{"formula": "TiV₂Ir", "sg": "Ama2, No. 40", "case": "(110)-oriented surface, 3.9 Å film", "xc": "vdW-DF-C09", "remark": "doubtful: it includes the strain energy of another functional's geometry", "E_surf [J m-2]": 3.1}
{"formula": "Ag8Ge", "case": "(100) film, about 9 Å thick, with Zn for the outermost Ag", "xc": "PBEsol", "DOS within ~0.2 eV of EF [states/eV per atom]": 0.263}
{"formula": "Mg₆Hg₄SeSTe₈", "sg": "Pm, No. 6", "xc": "HSE06", "density ρ [g/cm³]": 5.309, "mean nearest-neighbour distance [angstrom]": 2.735, "a-axis lattice constant [angstrom]": 7.812, "lattice constant b [angstrom]": 4.531, "lattice parameter c [angstrom]": 18.56, "lattice parameter β (conventional cell) [deg]": 97.91}
{"formula": "Pt₃Ni₂Al", "sg": "Cmmm, No. 65", "case": "(010)-oriented surface, 11.6 Å film", "xc": "HSE06", "calculated energy gap [eV]": 0.0}
{"formula": "V₇Al", "sg": "Cmmm, No. 65", "case": "neutral vanadium vacancy (next to 2 Al and 6 V), 32-atom cell", "xc": "HSE06", "DOS within ~0.4 eV of EF [states/eV per atom]": 0.878}
{"formula": "Ti4CO5", "sg": "C2/m", "case": "(100) surface, 12.2 Å film", "xc": "MACE-MPA-0 (machine-learned potential)", "E_surf [J m-2]": 0.8}
{"formula": "Ti₂Mo₂Rh", "sg": "I4/mmm, No. 139", "xc": "PET-OMat-S (machine-learned potential)", "bulk modulus [GPa]": 193}
{"formula": "Ba₂LaAcO₄I₂", "sg": "Amm2, No. 38", "xc": "HSE06", "calculated energy gap [eV]": 4.6}
{"formula": "Fe₈Co₇Ni", "sg": "I4/mmm, No. 139", "case": "neutral Ni on the Co site (site 3 of 4), 32-atom cell, from the pure elements", "xc": "r2SCAN", "formation energy E_f [eV]": 0.6}
{"formula": "La2PdNiCu", "sg": "P21/m", "case": "(110) surface, 14.1 Å film", "xc": "PBEsol", "DOS within ~0.2 eV of EF [states/eV per atom]": 0.734}
{"formula": "BaNiSi", "sg": "P4/nmm, No. 129", "case": "(100)-oriented surface, 10.0 Å film", "xc": "WC", "WF [eV]": 2.8}
{"formula": "HfTiSe₄", "sg": "P2/m, No. 10", "xc": "r²SCAN+D3(BJ)", "atomic volume [Å^3/atom]": 23}